Within r2SCAN, RbLaSe2 (#166) (keeping the RbLaS2 lattice) is found to have a bulk modulus B0 of 55 GPa.
SeO2 (selenium dioxide) (#135) (strained +4.5% in shear between [110] and [001]) was studied in B3LYP, where its calculated minimum direct energy gap equals 5.608 eV and its median optical transition energy equals 8.941 eV.
S (sulfur) (#14) (+2% isotropic strain within the (010) plane) was studied in MS0, where its calculated minimum direct energy gap equals 2.932 eV.
D019 Co3Mo (P63/mmc) was studied in TPSS, where its density of electronic states g(E) within roughly 0.2 eV on either side of the Fermi level equals 0.681 states/eV per atom, its spin polarisation in the vicinity of the Fermi level equals -12.30 % and its largest on-site spin moment equals 0.412 μ_B.
Within HSE06, MgCdSn2O4 (Cmmm) is found to have a density of electronic states g(E) within roughly 0.2 eV on either side of the Fermi level of 0.069 states/eV per atom.
Experimentally, Cu2CdGeSe4 (I-42m) has a band gap of 1.29 eV (α, stannite type). tetragonal copper cadmium germanium selenide was studied in PBE0, where its calculated electronic band gap equals 1.47 eV.
Ba2MgN6Ge6O6 (R-3) was studied in mBJ, where its me* equals 0.53 m₀.
Within PBE+U, KNiSO4 (#12) is found to have a calculated band gap on the k-point mesh, which may exceed the true gap (0 if below 0.1 eV) of 0.72 eV.
Within PET-OMat-S (machine-learned potential), Cd6BeS3Te4 (#160) (under an applied pressure of 4 GPa) is found to have an average volume per atom of 27.6 Å^3/atom.
Within HSE06, MoVSi (#62) is found to have a density of electronic states g(E) within roughly 0.4 eV on either side of the Fermi level of 0.479 states/eV per atom.
TiRu2Al5 (Pmmm) was studied in r2SCAN, where its average volume per atom equals 14.3 Å^3/atom.
In3BN2P2 (#156) (-3.6% (0001) biaxial strain, out-of-plane dimension fixed) was studied in r2SCAN, where its mean nearest-neighbour (NN) spacing equals 2.011 Å, its shortest bond length from In to its first coordination sphere equals 2.094 Å and its distance from indium to the furthest atom in its first coordination sphere equals 2.151 Å.
CsAgCdTe2 (I-4m2) was studied in evGW0@r2SCAN, where its calculated electronic band gap equals 2.12 eV.
Within BEEF-vdW, C16H22Br6F2N2Sn (#2) is found to have a me* of 2.55 m₀.
Ga5AlP4Sb2 (#156) was studied in HSE06, where its calculated electronic band gap equals 0.18 eV.
Within LDA, YCrPt6 (#123) is found to have a total magnetic moment per atom of 0.29 μB per atom.
MgCd3Zn2Se6 (#156) was studied in r2SCAN, where its frequency of the lowest Γ-point optical mode (negative values denote imaginary frequencies) equals 23.88 1/cm.
wolframite-type nickel molybdate (#13) (under an applied pressure of 5 GPa) was studied in PET-OMat-S (machine-learned potential), where its average volume per atom equals 10.6 Å^3/atom.
La2GeBr2 (#164) was studied in HSE06+D3(BJ), where its calculated electronic band gap equals 0.69 eV.
SnHfMoS6 (#156) was studied in rVV10, where its average volume per atom equals 21.5 Å^3/atom.
SnSeO5 (C2/c) was studied in optB88-vdW, where its me* equals 0.58 m₀.
CClN (#59) was studied in HSE06+D3, where its distance from nitrogen to the furthest atom in its first coordination sphere equals 1.157 Å.
Experiment gives unstrained As2O3 (monoclinic, P21/c) a band gap of 4.0 eV. Within r2SCANh, As2O3 (arsenic trioxide) (#160) (-3% strain applied along the [1-100] axis) is found to have a calculated electronic band gap of 4.48 eV.
Within MS-PBEl, MnFePtNi (#44) is found to have a density of electronic states g(E) within roughly 0.4 eV on either side of the Fermi level of 0.948 states/eV per atom and a largest on-site spin moment of 3.373 μ_B.